Calculations on a phosphorus substitutional on oxygen in bixbyite In2O3 (defect charge +1, P relaxes away from the ideal site) with PBEsol yield a distance r(P–O) to the nearest O (counting atoms neighbouring P or its initial position) of 1.69 angstrom, a P–O stretching force constant for the nearest O among the neighbors of P and of its initial site of 17.2 eV/Å², a distance r(P–In) to the nearest In (counting atoms neighbouring P or its initial position) of 2.34 angstrom, a P–In stretching force constant for the nearest In among the neighbors of P and of its initial site of 12.6 eV/Å², a P–In distance for the 2nd to 3rd nearest In atoms among the neighbors of P and of its initial site of 2.53 angstrom and a P–In stretching force constant for the 2nd to 3rd nearest In atoms among the neighbors of P and of its initial site of 6.7 eV/Å².

Calculations on a phosphorus substitutional on hafnium in monoclinic HfO2 [P2_1/c] (defect charge +1, P relaxes away from the ideal site) with HSE06 yield a 5th shortest P···O contact distance among O atoms adjacent to P or to its initial position of 2.92 angstrom, a stretching constant k(P–O) for the 5th nearest O among atoms neighboring P or its starting site of -1.7 eV/Å², a 6th shortest P···O contact distance among O atoms adjacent to P or to its initial position of 2.98 angstrom, a stretching constant k(P–O) for the 6th nearest O among atoms neighboring P or its starting site of -1.9 eV/Å², a 7th shortest P···O contact distance among O atoms adjacent to P or to its initial position of 2.99 angstrom and a stretching constant k(P–O) for the 7th nearest O among atoms neighboring P or its starting site of -1.4 eV/Å².